Simulation summary

1. SiO2 on Si(001) (model 2), Si dangling bond (backed by three Si, a model of the Pb1 centre) near the interface, 1.1 Å into the Si from interface 2, total charge +1, reaction: Si-H + H on an anion → bare Si + H2: hybrid DFT (HSE06) (remark: one path at one site in one model; the H2 is bound to the site; this method missed its lab check) initial-state energy relative to the isolated neutral dangling bond, gas-phase H₂ and a hole at the Si valence-band maximum -0.14 eV, transition state (TS) energy with the noninteracting neutral dangling bond, H₂ gas molecule and Si valence-band-edge hole as the reference 0.49 eV, energy of the final configuration relative to an isolated uncharged dangling bond, H₂ in vacuum and a hole at the valence-band maximum of silicon 0.13 eV
2. near-interface Si dangling bond backed by three Si, HfSiO₄ on Si(001), 0.5 Å into the Si from interface 2, the lower (001) face of Si against HfSiO4, total charge +1, reaction: Si-H + H in a bond of the channel → bare Si + H2: DFT (r2SCAN) (remark: one path at one site in one model; the H2 is bound to the site; the same calculation in HSE06 missed its lab check) initial-state energy relative to the isolated neutral dangling bond, gas-phase H₂ and a hole at the Si valence-band maximum -0.10 eV, transition state (TS) energy with the noninteracting neutral dangling bond, H₂ gas molecule and Si valence-band-edge hole as the reference 0.63 eV, energy of the final configuration relative to an isolated uncharged dangling bond, H₂ in vacuum and a hole at the valence-band maximum of silicon 0.12 eV
3. threefold-coordinated Si atom bonded to two Si and one O, close to the HfO₂/Si(001) interface, 0.4 Å into the Si from interface 1, the upper (001) face of Si against HfO2, total charge +1, reaction: Si-H + H on an anion → bare Si + H2: HISS (remark: one path at one site in one model; the same calculation in HSE06 missed its lab check) initial-state energy relative to the isolated neutral dangling bond, gas-phase H₂ and a hole at the Si valence-band maximum -2.90 eV
4. a Si dangling bond (backed by two N and one O) near the interface of Si2N2O on Si(001), 3.5 Å into the amorphous Si2N2O from interface 1, total charge +1, reaction: among the atoms of Si-H + H on an anion, a step that breaks O-H and forms H-H: DFT (r2SCAN) (remark: one path at one site in one model; the H2 is bound to the site; not checked against measurements) initial-state energy relative to the isolated neutral dangling bond, gas-phase H₂ and a hole at the Si valence-band maximum -0.22 eV
5. a Si dangling bond (backed by two Si and one O) near the interface of Al2O3 on Si(001), 0.6 Å into the Si from interface 2, the lower (001) face of Si against Al2O3, total charge +1, reaction: Si-H + H in a bond of the channel → bare Si + H2: DFT (r2SCAN) (remark: one path at one site in one model; the same calculation in HSE06 missed its lab check) initial-state energy relative to the isolated neutral dangling bond, gas-phase H₂ and a hole at the Si valence-band maximum -0.16 eV, transition state (TS) energy with the noninteracting neutral dangling bond, H₂ gas molecule and Si valence-band-edge hole as the reference 0.83 eV, energy of the final configuration relative to an isolated uncharged dangling bond, H₂ in vacuum and a hole at the valence-band maximum of silicon -0.03 eV